| Formula | Space group | Case | Method | Remark | Surface energy σ [J m⁻²] | experiment |
|---|---|---|---|---|---|---|
| Li4MgHg | P21/m | (10-2) surface | r2SCAN | - | 0.6 | - |
| TeSe4 | No. 9 | (0 0 1) slab | r²SCAN+rVV10 | may be polar | 0.3 | - |
| YCuPb | No. 186 | (10-12) slab | r2SCAN | - | 1.1 | - |
| Gd7TmGa8O24 | No. 8 | (0 0 1) slab | r2SCAN | - | 1.4 | - |
| BaGa2I6 | No. 146 | (11-23) slab | r²SCAN+rVV10 | perhaps lowered by a distortion | 0.2 | - |
| AlB2-type yttrium disilicide | - | (10-11) slab | r2SCAN | - | 0.6 | - |
| NiRhSn4 | No. 123 | (2 0 1) slab, NSP calculation | r2SCAN | - | 0.8 | - |
| Pd5Se4 | No. 14 | (0 0 1) slab | r2SCAN | - | 0.6 | - |
| orthorhombic distrontium silicide | - | (1 0 0) slab | r²SCAN+rVV10 | - | 0.7 | - |
| cobalt tellurite (CoTeO3) | No. 62 | (1 1 0) slab | r²SCAN+U+rVV10 | - | 0.8 | - |
| ScPtAl5 | P4/mmm | (101) surface | r2SCAN | - | 1.4 | - |
| Ga | Cmce | (100) surface | r²SCAN+rVV10 | - | 0.8 | Ga (Cmce): mean surface energy 0.77 J/m² (293 K) |
| YHg8Cd7O16 | C2/m | (120) surface | r2SCAN | - | 0.5 | - |
| In3AlP4 | P-43m | (110) surface | r2SCAN | - | 0.8 | - |
| Hf3Zr2Si4 | No. 92 | (1 0 0) slab | r2SCAN | - | 2.1 | - |
| LaSb3S6 | No. 11 | (1 0 0) slab | r2SCAN | - | 0.1 | - |
| Mo2Fe3Si | No. 194 | (11-21) slab | r2SCAN | - | 2.8 | - |
| Ir4AgB3 | No. 47 | (0 0 1) slab | r2SCAN | - | 1.4 | - |
| In2Te | P-3m1 | (02-21) surface | r²SCAN+rVV10 | - | 0.4 | - |
| Mo4N3 | No. 12 | (3 1 -1) slab | r2SCAN | - | 2.0 | - |
| Mg6AgIn3 | No. 11 | (1 0 -2) slab | r2SCAN | - | 0.7 | - |
| Hg2CdSe3 | No. 9 | (1 0 1) slab | r²SCAN+rVV10 | - | 0.4 | - |
| SrCu4As2 | R-3m | (10-11) surface | PBEsol | - | 0.9 | - |
| AsTeSe4 | No. 12 | (0 0 1) slab | r²SCAN+D3 | - | 0.2 | - |